Calculated properties

r2SCAN gives B7N4P3 in R3m, #160 a DOS within ~0.4 eV of E_F of 0.034 states/eV per atom. PBE predicts that Ag3CuCl2Br2 in R-3m (at 3 GPa) has an a of 3.848 Å, a c of 38.89 Å, a ρ_calc of 6.170 g/cm3, an avg. NN distance r_NN of 2.721 Å, a shortest center-to-vertex distance in the Ag coordination polyhedron of 2.772 Å and a first-shell Ag bond distance (max.) of 2.844 Å. PBE gives PbSrNb2O6 in P4/mmm, #123 a V/N of 13.5 Å³ per atom. PBEsol gives RuW7 in Im-3m, #229 (uniaxial strain ε = +1.6% along [111]) a calculated band gap of 0.00 eV. PBEsol gives beta-MoB2 in R-3m an a of 3.003 Å, a c of 20.80 Å, a ρ_calc of 7.213 g/cm3 and an avg. NN distance r_NN of 1.930 Å. As measured, MoB2 (R-3m) has a = 3.015, c = 20.971 Å and a density of 7.12 g/cm³ (rhomb). SevenNet-l3i5 (machine-learned potential) predicts that La2ZnSiO6 in P4/mmm, #123 has a lowest zone-center optical phonon frequency (negative if imaginary) of -273.0 cm⁻¹. RPBE gives ScCo6InN2 in P4/mmm a DOS within ~0.2 eV of E_F of 0.552 states/eV per atom, a spin polarization around the Fermi energy of -26.54 % and a maximum local spin moment of 0.955 Bohr magnetons. LDA predicts that CuNiSe2 in P3m1, #156 ((0001) in-plane biaxial strain of +1%) has a DOS within ~0.4 eV of E_F of 0.583 states/eV per atom.